DFT results

DFT-r2SCAN gives an O atom (neighbours Ga at 1.81 Å (which has 4 O), In at 2.17 Å (5 O), In at 2.21 Å (6 O); 3.6 Å from the defect) at an O vacancy with one H 4.1 Å away (charge 0; as H on metal; the missing O was bonded to 2 In, 1 Ga and 1 Zn; the metals nearest to the vacant site are In at 1.9 Å, In at 2.1 Å, Zn at 2.2 Å, Ga at 3.3 Å and Ga at 3.4 Å) in amorphous InGaZnO$_{4}$ (remark: a learned potential made the glass; it may ionize in a larger cell; this form is never the stable one in HSE06) a net s spin on the atom (in its PAW sphere) of 0.007 electrons and a net p spin on the atom (in its PAW sphere) of 0.055 electrons.
LAK on r2SCAN geometries gives an O atom (neighbours Zn at 1.98 Å (which has 5 O), Zn at 2.03 Å (3 O), Ga at 2.05 Å (5 O), In at 2.09 Å (4 O); 2.38 Å from the defect) at an O vacancy with one H 4.7 Å away (charge 0; as H on metal; the missing O was bonded to 1 In and 2 Zn; the metals nearest to the vacant site are In at 1.6 Å, Zn at 2.2 Å, Zn at 2.4 Å, Zn at 3.1 Å and Ga at 3.4 Å) in amorphous multicomponent oxide with In, Ga and Zn cations in a mole ratio of 1:1:2 (remark: a learned potential made the glass; it may ionize in a larger cell; this form is never the stable one in HSE06) a net s spin on the atom (in its PAW sphere) of 0.005 electrons and a net p spin on the atom (in its PAW sphere) of 0.081 electrons.
HSE06 on r2SCAN geometries gives an H atom (neighbours Zn at 1.72 Å (which has 3 O), In at 1.87 Å (3 O); nearest O at 2.65 and 2.77 Å) at an O vacancy with one H 3.3 Å away (charge 0; as H on metal; the missing O was bonded to 1 In and 2 Zn; the metals nearest to the vacant site are In at 2.0 Å, In at 2.0 Å, In at 2.6 Å, In at 2.7 Å and In at 3.8 Å) in amorphous indium-zinc oxide (2:1 In:Zn) (remark: a learned potential made the glass; it may ionize in a larger cell; this form is never the stable one in HSE06) a net s spin on the atom (in its PAW sphere) of 0.029 electrons.
DFT-r2SCAN gives an In atom (neighbours O at 2.10, 2.15, 2.18, 2.18, 2.21 and 2.42 Å; nearest metal Ga at 2.98 Å; 3.75 Å from the defect) at an O vacancy holding one H (charge 0; as H on metal; the missing O was bonded to 3 Ga; nearest metals Ga at 2.1 Å, Ga at 2.3 Å, Ga at 2.5 Å, Ga at 3.2 Å and In at 3.4 Å) in amorphous indium-gallium oxide (1:5 In:Ga) (remark: a learned potential made the glass; this form is never the stable one in HSE06) a net s spin on the atom (in its PAW sphere) of 0.002 electrons, a net p spin on the atom (in its PAW sphere) of 0.000 electrons and a net d spin on the atom (in its PAW sphere) of 0.000 electrons.
HSE06 on r2SCAN geometries predicts that a Ga atom (neighbours O at 1.84, 1.84 and 1.87 Å; nearest metal Ga at 2.69 Å; 3.18 Å from the defect) with the most spin in its sphere at an O vacancy holding one H (charge 0; as H on metal; the missing O was bonded to 3 Ga; nearest metals Ga at 1.5 Å, Ga at 2.9 Å, Ga at 3.1 Å, Ga at 3.2 Å and Ga at 3.3 Å) in amorphous gallium-zinc oxide (5:1 Ga:Zn) (remark: a learned potential made the glass; this form is never the stable one in HSE06) has a net s spin on the atom (in its PAW sphere) of 0.087 electrons, a net p spin on the atom (in its PAW sphere) of 0.104 electrons and a net d spin on the atom (in its PAW sphere) of 0.021 electrons.
DFT-r2SCAN predicts that a Zn atom (neighbours O at 1.87, 2.00 and 2.01 Å; nearest metal In at 2.86 Å; 2.04 Å from the defect) at an O vacancy with one H 3.3 Å away (charge 0; as H on metal; the missing O was bonded to 4 Zn; the metals nearest to the vacant site are In at 1.8 Å, Zn at 2.0 Å, Zn at 2.1 Å, In at 2.5 Å and Zn at 3.4 Å) in amorphous indium-zinc oxide (1:5 In:Zn) (remark: a learned potential made the glass; it may ionize in a larger cell; this form is never the stable one in HSE06) has a net s spin on the atom (in its PAW sphere) of 0.045 electrons, a net p spin on the atom (in its PAW sphere) of 0.044 electrons and a net d spin on the atom (in its PAW sphere) of 0.006 electrons.
LAK on r2SCAN geometries gives an O atom (neighbours Ga at 1.84 Å (which has 3 O), Zn at 1.88 Å (3 O), Zn at 1.97 Å (4 O); 2.92 Å from the defect) at an O vacancy holding one H (charge 0; as H on metal; the missing O was bonded to 3 Ga; nearest metals Ga at 2.2 Å, Ga at 2.3 Å, Ga at 2.4 Å, Ga at 2.7 Å and Zn at 3.0 Å) in amorphous Ga-Zn oxide (Ga:Zn = 2:1) (remark: a learned potential made the glass; this form is never the stable one in HSE06) a net s spin on the atom (in its PAW sphere) of 0.007 electrons and a net p spin on the atom (in its PAW sphere) of 0.084 electrons.
LAK on r2SCAN geometries predicts that an In atom (neighbours O at 2.05, 2.11, 2.13 and 2.22 Å; nearest metal Ga at 3.11 Å; 2.06 Å from the defect) at an O vacancy with one H 2.4 Å away (charge 0; as H on metal; the missing O was bonded to 2 In, 1 Ga and 1 Zn; the metals nearest to the vacant site are In at 2.0 Å, In at 2.1 Å, Ga at 2.2 Å, Zn at 2.5 Å and Zn at 3.6 Å) in amorphous In-Ga-Zn oxide (In:Ga:Zn = 1:3:2) (remark: a learned potential made the glass; this form is never the stable one in HSE06) has a net s spin on the atom (in its PAW sphere) of 0.023 electrons, a net p spin on the atom (in its PAW sphere) of 0.021 electrons and a net d spin on the atom (in its PAW sphere) of 0.006 electrons.
DFT-r2SCAN gives a Zn atom (neighbours O at 1.93, 1.98, 2.05 and 2.12 Å; nearest metal Zn at 2.60 Å; 4.77 Å from the defect) at an O vacancy holding one H (charge 0; as H on metal; the missing O was bonded to 1 Ga and 2 Zn; nearest metals Ga at 1.7 Å, Zn at 2.0 Å, Zn at 2.1 Å, Ga at 2.9 Å and Zn at 3.3 Å) in amorphous gallium-zinc oxide (1:1 Ga:Zn) (remark: a learned potential made the glass; it may ionize in a larger cell; this form is never the stable one in HSE06) a net s spin on the atom (in its PAW sphere) of 0.005 electrons, a net p spin on the atom (in its PAW sphere) of 0.002 electrons and a net d spin on the atom (in its PAW sphere) of 0.000 electrons.
HSE06 on r2SCAN geometries predicts that an O atom (neighbours Ga at 1.87 Å (which has 4 O), Ga at 1.88 Å (2 O), Zn at 1.98 Å (4 O); 2.81 Å from the defect) at an O vacancy with one H 2.8 Å away (charge 0; as H on metal; the missing O was bonded to 2 In and 1 Ga; the metals nearest to the vacant site are Ga at 1.8 Å, Ga at 2.3 Å, In at 2.4 Å, Zn at 2.5 Å and In at 2.9 Å) in amorphous In-Ga-Zn oxide (In:Ga:Zn = 4:2:3) (remark: a learned potential made the glass; it may ionize in a larger cell; this form is never the stable one in HSE06) has a net s spin on the atom (in its PAW sphere) of 0.006 electrons and a net p spin on the atom (in its PAW sphere) of 0.041 electrons.
LAK on r2SCAN geometries predicts that an In atom (neighbours O at 2.08, 2.11, 2.12, 2.16 and 2.16 Å; nearest metal Ga at 3.10 Å; 5.75 Å from the defect) at an O vacancy holding one H (charge 0; as H on metal; the missing O was bonded to 1 In, 1 Ga and 1 Zn; nearest metals In at 1.9 Å, Ga at 1.9 Å, Zn at 2.3 Å, Ga at 3.5 Å and Ga at 3.7 Å) in amorphous multicomponent oxide with In, Ga and Zn cations in a mole ratio of 1:4:1 (remark: a learned potential made the glass; it may ionize in a larger cell; this form is never the stable one in HSE06) has a net s spin on the atom (in its PAW sphere) of 0.010 electrons, a net p spin on the atom (in its PAW sphere) of 0.002 electrons and a net d spin on the atom (in its PAW sphere) of 0.000 electrons.
DFT-r2SCAN predicts that a Ga atom (neighbours O at 1.83, 1.83, 1.86 and 1.88 Å; nearest metal Ga at 2.82 Å; 4.97 Å from the defect) at an O vacancy holding one H (charge 0; as H on metal; the missing O was bonded to 3 Ga; nearest metals Ga at 1.9 Å, Ga at 2.1 Å, Ga at 2.3 Å, Ga at 3.1 Å and Ga at 3.1 Å) in amorphous Ga$_{2}$O$_{3}$ (remark: a learned potential made the glass; this form is never the stable one in HSE06) has a net s spin on the atom (in its PAW sphere) of 0.006 electrons, a net p spin on the atom (in its PAW sphere) of 0.004 electrons and a net d spin on the atom (in its PAW sphere) of 0.001 electrons.